Simulation summary

transition-state theory on rev-vdW-DF2//r2SCAN+rVV10 predicts that the reaction SiH3(NiPr2) → SiH2(NiPr2)* + H* (SiH3(NiPr2) = (diisopropylamino)silane) at a full inhibitor layer of butanethiol (bound by BuSH → C4H9S* + ½ H2; 5.7 per nm²), less one molecule per cell, on clean Ru(0001) (1.57 nm² supercell, gas pressure 10 Pa) (remark: not checked against measurements; from a constrained structure, not a true saddle; other bonds change too; the top may be a constrained point on the way into the layer; with estimated vibrations) has a log kb (base 10, backward reaction, s⁻¹) at 250 °C of -2.7.

transition-state theory on optB88-vdW//r2SCAN+rVV10 predicts that the reaction Hf(NMe2)4 → C8H23HfN4* + H* (by C-H scission; Hf(NMe2)4 = tetrakis(dimethylamido)hafnium) at a full inhibitor layer of butanethiol (bound by BuSH → C4H9S* + ½ H2; 6.1 per nm²), less one molecule per cell, on clean Cu(111) (1.48 nm² supercell, gas pressure 10 Pa) (remark: not checked against measurements; a higher saddle may lie on the way; a product has no bond to the surface, and might desorb; with estimated vibrations) has a log kb (base 10, backward reaction, s⁻¹) at 250 °C of -0.5.

transition-state theory on rev-vdW-DF2//r2SCAN+rVV10 gives the reaction Mo(MeCp)(CO)2(NO) → O* + C8H7MoNO2* (Mo(MeCp)(CO)2(NO) = dicarbonyl(methylcyclopentadienyl)(nitrosyl)molybdenum) at a full inhibitor layer of acetylacetone (enol) (bound by Hacac → C5H7O2* + ½ H2; 2.7 per nm²) on clean W(110) (1.48 nm² supercell, gas pressure 10 Pa) (remark: not checked against measurements; a spectator ligand has slipped on or left its metal; from a constrained structure, not a true saddle; the top may be a constrained point on the way into the layer; with estimated vibrations) a log kb (base 10, backward reaction, s⁻¹) at 250 °C of -2.2.

transition-state theory on r2SCAN+rVV10 gives the reaction O-H* + WF6 → O-WF5* + HF on non-crystalline HfO2 with 6.7 surface OH groups per square nanometer (1.19 nm² supercell, gas pressure 10 Pa) (remark: this method missed its lab check on sticking probabilities; a higher saddle may lie on the way; a lower path may exist; one patch of a glass that a learned potential made) a log kb (base 10, backward reaction, s⁻¹) at 250 °C of 7.9 and a log10 of the probability of reaction per gas-surface collision at 250 °C of 0.0.

transition-state theory on r2SCAN+rVV10 predicts that the reaction [C2H3O2]* + WF6 → F* + [C2H3O2]WF5* at a full inhibitor layer of acetic acid (bound by AcOH → C2H3O2* + ½ H2; 5.6 per nm²), less one molecule per cell, on clean (100)-oriented TiN surface (1.78 nm² supercell, gas pressure 10 Pa) (remark: not checked against measurements; from a constrained structure, not a true saddle; other bonds change too; with estimated vibrations) has a log kb (base 10, backward reaction, s⁻¹) at 400 °C of 10.6.

transition-state theory on ωB97M-V//r2SCAN+rVV10 predicts that the reaction O-H* + SiH3Cl → O-SiH3* + HCl on amorphous SiO2 with 4.1 OH per nm² (1.45 nm² cell, gas at 10 Pa) (remark: r2SCAN+rVV10 missed its lab check on sticking probabilities; one patch of a glass that a learned potential made; the reference surface relaxed to a lower form; the slab has a lower form) has a log kb (base 10, backward reaction, s⁻¹) at 250 °C of 2.0 and a log10 of the probability of reaction per gas-surface collision at 250 °C of -9.3.

transition-state theory on ωB97M-V//r2SCAN+rVV10 predicts that the reaction O-H* + Hf(NMe2)4 → O-Hf(NMe2)3* + HNMe2 (Hf(NMe2)4 = tetrakis(dimethylamido)hafnium) at a full inhibitor layer of bis(dimethylamino)dimethylsilane (bound by SiMe2(NMe2)2 + H* → SiC4H12N* + C2H7N; 1.8 per nm²), less one molecule per cell, on non-crystalline Al2O3 with 7.2 surface OH groups per square nanometer (1.11 nm² supercell, gas pressure 10 Pa) (remark: not checked against measurements; one patch of a glass that a learned potential made; other bonds change too; the slab has a lower form; with estimated vibrations) has a log kb (base 10, backward reaction, s⁻¹) at 250 °C of -4.9, an Arrhenius activation energy for desorption of the gaseous product at 250 °C of 1.63 eV and a log10 of the first-order rate constant for desorption of the gaseous product in s⁻¹ at 250 °C of 1.1.

transition-state theory on r2SCAN+rVV10 gives the reaction Mo(NMe2)4 → C8H23MoN4* + H* (by C-H scission; Mo(NMe2)4 = tetrakis(dimethylamido)molybdenum) at a full inhibitor layer of acetic acid (bound by AcOH → C2H3O* + O* + ½ H2; 3.9 per nm²) on bare Mo(110) (1.54 nm² cell, gas at 10 Pa) (remark: not checked against measurements; a product has no bond to the surface, and might desorb; an unconfirmed saddle; with estimated vibrations) a log kb (base 10, backward reaction, s⁻¹) at 250 °C of 6.2.

transition-state theory on ωB97M-V//r2SCAN+rVV10 gives the reaction B2H6 → B2H6* (in which its B-H bond parts) on amorphous Si3N4 surface with 4.3 NH2 nm⁻² and 4.3 NH nm⁻² (1.16 nm² supercell, gas pressure 10 Pa) (remark: r2SCAN+rVV10 missed its lab check on sticking probabilities; its edge-sharing tetrahedra may be unusually reactive; one patch of a glass that a learned potential made; other bonds change too; the slab has a lower form) a log kb (base 10, backward reaction, s⁻¹) at 250 °C of 6.4.